crystal	symmetry	method	remark	mixing energy relative to ScPd and LiPd in the Pm-3m structure [meV per atom]
LiScPd$_{2}$	P4/mmm, No. 123	LDA	doubtful: the cell and its end members may not have kept one structure	-94.75